Calculated properties

formula & space group & functional & mean atomic volume [Å³/atom] \\
\hline
orthorhombic In1 Ni2 Sn5 Sr2 & Amm2 & DFT (r2SCAN) & 24.5 \\